Calculated properties

Compound; Theory; Remark; Migration barrier in the easiest direction minus the bulk's, plus the segregation energy [eV]
diffusion of the Ir self-interstitial along the Σ3 (112)[1-10] symmetric tilt grain boundary in CsCl-type IrAl; GGA-PBEsol; not checked against measurements; -1.81